crystal; symmetry; functional; result
Rb2Ag2USe4; #12; r2SCAN+rVV10; "conduction-band density-of-states effective mass 7.4 m_e; effective density of states at the conduction band edge at room temperature 5.1e+20 cm^-3; CB1–CB2 separation within the CBM spin channel 0.13 eV; hole eff. mass 2.1 m_e; density of states effective mass of holes 4.1 m_e; VB effective density of states at room temperature 2e+20 cm^-3"
K2PdSe2; #71; r2SCAN+rVV10; "conduction-band density-of-states effective mass 2.6 m_e; effective density of states at the conduction band edge at room temperature 1e+20 cm^-3; gap to the next-higher conduction band 2.81 eV; hole eff. mass 1.9 m_e; density of states effective mass of holes 3.8 m_e; VB effective density of states at room temperature 1.8e+20 cm^-3"
PtC2N2H8Cl2; #2; r2SCAN+rVV10; "conduction-band density-of-states effective mass 4.7 m_e; effective density of states at the conduction band edge at room temperature 2.6e+20 cm^-3; gap to the next-higher conduction band 0.14 eV; hole eff. mass 0.83 m_e; density of states effective mass of holes 6.0 m_e; VB effective density of states at room temperature 3.7e+20 cm^-3"
ordered Mg0.75Zn0.25S; #215; r2SCAN; "conduction-band density-of-states effective mass 0.27 m_e; effective density of states at the conduction band edge at room temperature 3.5e+18 cm^-3; gap to the next-higher conduction band 0.52 eV; hole eff. mass 1.4 m_e; density of states effective mass of holes 4.5 m_e; VB effective density of states at room temperature 2.4e+20 cm^-3"
CuH8C10O4F6; #2; r2SCAN+rVV10; "conduction-band density-of-states effective mass 19 m_e; effective density of states at the conduction band edge at room temperature 2.1e+21 cm^-3; CB1–CB2 separation within the CBM spin channel 0.88 eV; energy of the opposite-spin conduction band minimum above the CBM 0.87 eV; hole eff. mass 47 m_e; density of states effective mass of holes 14 m_e"
Ca2Ta2O7; #12; r2SCAN; "conduction-band density-of-states effective mass 7.6 m_e; effective density of states at the conduction band edge at room temperature 5.2e+20 cm^-3; gap to the next-higher conduction band 0.08 eV; hole eff. mass 2.4 m_e; density of states effective mass of holes 2.7 m_e; VB effective density of states at room temperature 1.1e+20 cm^-3"
KAgCO3; #54; r2SCAN; "conduction-band density-of-states effective mass 2.3 m_e; effective density of states at the conduction band edge at room temperature 8.6e+19 cm^-3; gap to the next-higher conduction band 0.47 eV; hole eff. mass 4.4 m_e; density of states effective mass of holes 7.4 m_e; VB effective density of states at room temperature 5.1e+20 cm^-3"
Rb2Au2ZrSe4; #21; r2SCAN+rVV10; "conduction-band density-of-states effective mass 0.27 m_e; effective density of states at the conduction band edge at room temperature 3.4e+18 cm^-3; gap to the next-higher conduction band 1.21 eV; hole eff. mass 0.77 m_e; density of states effective mass of holes 2.2 m_e; VB effective density of states at room temperature 8.4e+19 cm^-3"
KSrUCl6; #163; r2SCAN+U; "conduction-band density-of-states effective mass 9.1 m_e; effective density of states at the conduction band edge at room temperature 6.9e+20 cm^-3; CB1–CB2 separation within the CBM spin channel 0.00 eV; energy of the opposite-spin conduction band minimum above the CBM 0.39 eV; density of states effective mass of holes 39 m_e; VB effective density of states at room temperature 6.2e+21 cm^-3"
CsLiTlCl3; #11; r2SCAN+rVV10; "conduction-band density-of-states effective mass 1.1 m_e; effective density of states at the conduction band edge at room temperature 3.1e+19 cm^-3; gap to the next-higher conduction band 0.76 eV; hole eff. mass 6.8 m_e; density of states effective mass of holes 8.5 m_e; VB effective density of states at room temperature 6.2e+20 cm^-3"
U2(C2O4)F6·2H2O; #15; r2SCAN+U; "conduction-band density-of-states effective mass 30 m_e; effective density of states at the conduction band edge at room temperature 4e+21 cm^-3; CB1–CB2 separation within the CBM spin channel 0.00 eV; density of states effective mass of holes 32 m_e; VB effective density of states at room temperature 4.6e+21 cm^-3; splitting between the top valence band and the next same-spin band 0.00 eV"
YInO3; #167; r2SCAN; "conduction-band density-of-states effective mass 0.45 m_e; effective density of states at the conduction band edge at room temperature 7.5e+18 cm^-3; gap to the next-higher conduction band 1.03 eV; hole eff. mass 1.7 m_e; density of states effective mass of holes 5.9 m_e; VB effective density of states at room temperature 3.6e+20 cm^-3"
Ba2SnS4; Ama2; r2SCAN+rVV10; "conduction-band density-of-states effective mass 0.67 m_e; effective density of states at the conduction band edge at room temperature 1.4e+19 cm^-3; gap to the next-higher conduction band 0.06 eV; hole eff. mass 1.5 m_e; density of states effective mass of holes 1.5 m_e; VB effective density of states at room temperature 4.8e+19 cm^-3"
CsAgNiF5; #74; r2SCAN+U; "conduction-band density-of-states effective mass 0.72 m_e; effective density of states at the conduction band edge at room temperature 1.5e+19 cm^-3; CB1–CB2 separation within the CBM spin channel 0.29 eV; energy of the opposite-spin conduction band minimum above the CBM 3.21 eV; hole eff. mass 12 m_e; density of states effective mass of holes 6.4 m_e"
PbPaUS6; #163; r2SCAN+rVV10; "conduction-band density-of-states effective mass 22 m_e; effective density of states at the conduction band edge at room temperature 2.7e+21 cm^-3; CB1–CB2 separation within the CBM spin channel 0.00 eV; hole eff. mass 0.44 m_e; density of states effective mass of holes 0.42 m_e; VB effective density of states at room temperature 6.8e+18 cm^-3"
LiInSnSe4; #82; r2SCAN+rVV10; "conduction-band density-of-states effective mass 0.26 m_e; effective density of states at the conduction band edge at room temperature 3.3e+18 cm^-3; gap to the next-higher conduction band 1.24 eV; hole eff. mass 1.2 m_e; density of states effective mass of holes 2.3 m_e; VB effective density of states at room temperature 8.5e+19 cm^-3"
6H hexagonal perovskite Ba3Cr2MoO9; -; r2SCAN+U; "conduction-band density-of-states effective mass 5.1 m_e; effective density of states at the conduction band edge at room temperature 2.9e+20 cm^-3; CB1–CB2 separation within the CBM spin channel 0.00 eV; hole eff. mass 8.4 m_e; density of states effective mass of holes 11 m_e; VB effective density of states at room temperature 8.6e+20 cm^-3"
K3Na3CdCl8; #166; r2SCAN+rVV10; "conduction-band density-of-states effective mass 0.53 m_e; effective density of states at the conduction band edge at room temperature 9.6e+18 cm^-3; gap to the next-higher conduction band 1.81 eV; hole eff. mass 5.5 m_e; density of states effective mass of holes 12 m_e; VB effective density of states at room temperature 9.9e+20 cm^-3"
AuSbO4; #15; r2SCAN; "conduction-band density-of-states effective mass 8.6 m_e; effective density of states at the conduction band edge at room temperature 6.3e+20 cm^-3; gap to the next-higher conduction band 0.00 eV; hole eff. mass 7.5 m_e; density of states effective mass of holes 7.9 m_e; VB effective density of states at room temperature 5.6e+20 cm^-3"
C18H12MnN2O4; #2; r2SCAN+rVV10; "conduction-band density-of-states effective mass 6.8 m_e; effective density of states at the conduction band edge at room temperature 4.5e+20 cm^-3; CB1–CB2 separation within the CBM spin channel 0.00 eV; density of states effective mass of holes 14 m_e; VB effective density of states at room temperature 1.3e+21 cm^-3; splitting between the top valence band and the next same-spin band 0.00 eV"
Ba3Cr2ZrO9; C2; r2SCAN+U; "conduction-band density-of-states effective mass 15 m_e; effective density of states at the conduction band edge at room temperature 1.5e+21 cm^-3; CB1–CB2 separation within the CBM spin channel 0.00 eV; hole eff. mass 5.5 m_e; density of states effective mass of holes 8.3 m_e; VB effective density of states at room temperature 6e+20 cm^-3"
CrAm2SbO7; #74; r2SCAN+U; "conduction-band density-of-states effective mass 3.2 m_e; effective density of states at the conduction band edge at room temperature 1.4e+20 cm^-3; CB1–CB2 separation within the CBM spin channel 0.14 eV; energy of the opposite-spin conduction band minimum above the CBM 1.06 eV; hole eff. mass 2.7 m_e; density of states effective mass of holes 2.5 m_e"
CsZnRhF6; #74; r2SCAN; "conduction-band density-of-states effective mass 4.4 m_e; effective density of states at the conduction band edge at room temperature 2.3e+20 cm^-3; gap to the next-higher conduction band 0.85 eV; hole eff. mass 5.6 m_e; density of states effective mass of holes 9.1 m_e; VB effective density of states at room temperature 6.9e+20 cm^-3"
Rb3Ho2ErTe6; #12; r2SCAN+rVV10; "conduction-band density-of-states effective mass 1.3 m_e; effective density of states at the conduction band edge at room temperature 3.8e+19 cm^-3; gap to the next-higher conduction band 0.24 eV; hole eff. mass 0.52 m_e; density of states effective mass of holes 1.1 m_e; VB effective density of states at room temperature 2.7e+19 cm^-3"
CsSrDyBr6; #163; r2SCAN+rVV10; "conduction-band density-of-states effective mass 13 m_e; effective density of states at the conduction band edge at room temperature 1.1e+21 cm^-3; gap to the next-higher conduction band 0.00 eV; hole eff. mass 8.3 m_e; density of states effective mass of holes 15 m_e; VB effective density of states at room temperature 1.4e+21 cm^-3"
vacancy-ordered double perovskite Rb2PtI6; -; r2SCAN+rVV10; "conduction-band density-of-states effective mass 0.67 m_e; effective density of states at the conduction band edge at room temperature 1.4e+19 cm^-3; gap to the next-higher conduction band 1.26 eV; hole eff. mass 1.0 m_e; density of states effective mass of holes 4.0 m_e; VB effective density of states at room temperature 2e+20 cm^-3"
Fr2B2S5; #63; r2SCAN+rVV10; "conduction-band density-of-states effective mass 1.9 m_e; effective density of states at the conduction band edge at room temperature 6.5e+19 cm^-3; gap to the next-higher conduction band 0.02 eV; hole eff. mass 1.5 m_e; density of states effective mass of holes 1.7 m_e; VB effective density of states at room temperature 5.6e+19 cm^-3"
Ag3Co(NH3)2(CN)6; C2/c; r2SCAN+rVV10; "conduction-band density-of-states effective mass 2.8 m_e; effective density of states at the conduction band edge at room temperature 1.2e+20 cm^-3; gap to the next-higher conduction band 0.09 eV; hole eff. mass 4.1 m_e; density of states effective mass of holes 4.8 m_e; VB effective density of states at room temperature 2.6e+20 cm^-3"
EuCmV2O8; I-4m2; r2SCAN; "conduction-band density-of-states effective mass 17 m_e; effective density of states at the conduction band edge at room temperature 1.7e+21 cm^-3; CB1–CB2 separation within the CBM spin channel 2.44 eV; hole eff. mass 13 m_e; density of states effective mass of holes 14 m_e; VB effective density of states at room temperature 1.3e+21 cm^-3"
Ba6Te3SeS2; #12; r2SCAN+rVV10; "conduction-band density-of-states effective mass 1.0 m_e; effective density of states at the conduction band edge at room temperature 2.6e+19 cm^-3; gap to the next-higher conduction band 0.37 eV; hole eff. mass 0.80 m_e; density of states effective mass of holes 1.4 m_e; VB effective density of states at room temperature 4.1e+19 cm^-3"
C11H9N5OS; P-1; r2SCAN+rVV10; "conduction-band density-of-states effective mass 9.0 m_e; effective density of states at the conduction band edge at room temperature 6.7e+20 cm^-3; gap to the next-higher conduction band 0.01 eV; hole eff. mass 7.0 m_e; density of states effective mass of holes 10 m_e; VB effective density of states at room temperature 7.9e+20 cm^-3"
MnIn2SnO6; #146; r2SCAN+U; "conduction-band density-of-states effective mass 0.24 m_e; effective density of states at the conduction band edge at room temperature 2.9e+18 cm^-3; CB1–CB2 separation within the CBM spin channel 3.27 eV; hole eff. mass 5.4 m_e; density of states effective mass of holes 6.4 m_e; VB effective density of states at room temperature 4e+20 cm^-3"